formula	symmetry	functional	formation enthalpy [eV atom⁻¹]
ordered Mg<sub>0.5</sub>Zn<sub>0.5</sub>Te	Pmn2<sub>1</sub>	r2SCAN+rVV10	-0.8